First-principles data

[r²SCAN] titanium(III) nitride (TiN) [Fm-3m, no. 225], ordered Ir-for-Ti substitution (1 per 8 Ti sites), neutral Ti7IrN8 cell of symmetry Fm-3m, in tension along [100], other stresses relaxed: distance between the Ir-N neighbours that the load stretches most (at 0% tensile strain) = 2.174 Å, distance between the Ir-N neighbours that the load stretches most (at 1% tensile strain) = 2.211 Å, distance between the Ir-N neighbours that the load stretches most (at 1.75% tensile strain) = 2.257 Å, distance between the Ir-N neighbours that the load stretches most (at 2.5% tensile strain) = 2.313 Å, distance between the Ir-N neighbours that the load stretches most (at 5% tensile strain) = 2.456 Å, distance between the Ir-N neighbours that the load stretches most (at 7.5% tensile strain) = 2.573 Å